With r²SCAN+U, we obtain for Fe2Ni2O11Sr5 in I4/mmm a density of 5.32 g/cm³, an energy above the convex hull of competing phases of 69 meV/atom and a N(EF) of 0.16 per eV per atom.
With HSE06 hybrid DFT, we obtain for BeMgTe4Zn2 in Pc a computed minimum direct energy gap of 2.83 eV.
With DFT (PBEsol), we obtain for CsHg3Pd2 in P6/mmm (remark: metallic, and in good metals electrons carry most of the heat) an average sound velocity vm of 1.33 km/s, a highest acoustic velocity v_max over all propagation directions of 3.40 km/s, a slowest speed of sound in any crystal direction of 0.82 km/s, a polycrystalline specific acoustic impedance ρv_L of 28.6 MRayl and a minimum lattice thermal conductivity at 300 K (Cahill model) of 0.34 W/(m K).
Calculations on Na2(NO2)(NO3) in P1 with r2SCAN meta-GGA yield a G of 8.3 GPa.